- monoclinic hafnia, Hf-site Ag (Ag_Hf), charge +2, spin 1/2, about C1 symmetry, nucleus: Hf with 7 O at 2.02 to 2.24 Å, 2.15 Å from the atom with the most spin: HSE (remark: the isotropic part lacks core polarization) A_iso(¹⁷⁷Hf) -18.7 MHz, axial part (A∥ − A_iso)/2 of the ¹⁷⁷Hf hyperfine tensor 0.59 MHz